Computed values

Formula	Symmetry	System	Functional	Computed band gap [eV]	measured
BaSrIn	F$\bar{4}$3m	(110) surface, thickness t = 5.8 Å	GGA-PBEsol	0.00	-
IrRu4Ni3	P2/m	-	HSE12	0.00	-
Au$_3$Ag$_2$In	P2/m	(001) surface, thickness t = 19.2 Å	HSE	0.00	-
TiF	R-3m	sheet, 2 layers	r²SCAN	0.00	-
AuNiBi$_2$	P$\bar{3}$m1	(10$\bar{1}$0) surface, thickness t = 11.3 Å	r2SCAN+rVV10	0.00	-
SnO2	P6322	-	HSE	3.93	SnO2 (phase not stated): band gap 3.5 eV (approximate value, undoped n-type)
Mg2Si	Pnma	-	optB86b-vdW	0.00	Mg2Si (antifluorite, Fm-3m): band gap 0.77 eV (0 K, indirect)
CaLa$_2$P	R$\bar{3}$m	(11$\bar{2}$0) surface, thickness t = 4.0 Å	r2SCAN+SOC	0.00	-
MnNi$_5$Ga$_2$	Fmmm	-	GGA-PBEsol	0.00	-
In8Se3S	Cm	-	HSEsol	0.00	-
In$_3$Ga$_4$Ge$_2$	P$\bar{6}$2m	(10$\bar{1}$0) surface, thickness t = 18.8 Å	optB88-vdW	0.00	-
Zr$_2$Ir$_6$B	Fm$\bar{3}$m	(111) surface, thickness t = 18.6 Å	GGA-PBEsol	0.00	-
Pt$_3$Pd	P6$_3$/mmc	(0001) surface, thickness t = 7.0 Å	HISS	0.00	-
In$_2$Al$_2$NP$_3$	P3m1	(11$\bar{2}$0) surface, thickness t = 3.8 Å	HSE12s	3.01	-
Ag$_4$BiSb$_3$O$_4$S$_4$	I4mm	-	vdW-DF2	0.39	-
La$_3$Co$_2$Ge$_4$	C2/m	-	GGA-PBEsol	0.00	-
TaTiMoPt	I4/mmm	-	HSEsol	0.00	-
CaNi$_2$Cu$_4$	I4/mmm	(100) surface, thickness t = 9.3 Å	HSE	0.00	-
Ca2CdSb2	Cmc21	(010) surface, 8.6 Å film	BEEF-vdW	0.53	-
La2Pt8NiPd	P-6m2	-	r²SCAN	0.00	-
WRh$_2$Cu	I4/mmm	(100) surface, thickness t = 3.9 Å	WC	0.00	-
Zr$_4$CoPt	P4/mcc	-	HSE12+SOC	0.00	-
MgScRhZn	F$\bar{4}$3m	(110) surface, thickness t = 11.3 Å	BLYP	0.00	-
Sc$_3$NiGa$_3$Ge$_2$	P$\bar{6}$2m	(10$\bar{1}$0) surface, thickness t = 17.2 Å	HSEsol	0.00	-